Calculated properties

A free-standing 2D crystal of HfS3 (in-plane ε_xx = ε_yy = +2.4%) was studied in MACE-MPA-0+D3(BJ) (machine-learned potential), where its energy relative to the unstrained cell equals 9.813 meV/atom and its mean in-plane stress, positive in tension equals 2.724 N/m.
Within PET-MAD-S 1.6 (machine-learned potential), PtSi2Ti in P21/m (biaxial ε_∥ = +0.75%, (001) plane) (remark: doubtful: it relaxed to a cell whose proportions differ from the given one's by over 8%) is found to have a volume of 16.3 Å³ per atom.
Within PBEsol, CoCuAl in F-43m (remark: doubtful) is found to have a density of states within about 0.2 eV of the Fermi level of 0.981 states/eV per atom and a largest spin moment on one atom of 0.644 μB.
Within PBE, ordered Ta0.8Nb0.2C in R-3m (uniaxially strained by -3% along [0001], zero transverse strain) is found to have a mean distance to the nearest neighbour of 2.214 Å, a shortest distance from Ta to its first shell of neighbours of 2.208 Å and a longest distance from Ta to its first shell of neighbours of 2.220 Å.
Within PET-OMAD-S+D3(BJ) (machine-learned potential), AlAs2Ga2Sb in Cm is found to have a lowest optical phonon at the zone centre (negative if imaginary) of 63.16 cm⁻¹.
ordered Sn0.6Ge0.4 in P4/mbm (+0.5% [110] uniaxial strain) was studied in r²SCAN, where its lattice constant a equals 7.977 Å, its lattice constant c equals 3.772 Å, its density equals 6.939 g/cm³, its mean distance to the nearest neighbour equals 3.004 Å, its shortest distance from Ge to its first shell of neighbours equals 2.992 Å and its mean transverse strain equals -0.209 %.
Within MACE-MPA-0 (machine-learned potential), ordered Sc0.5Al0.5N in I41/amd is found to have an energy of formation of -1.49 eV per atom.
ordered LiBr0.5Cl0.5 in Fd-3m was studied in HSE06@PBE, where its calculated band gap equals 6.36 eV.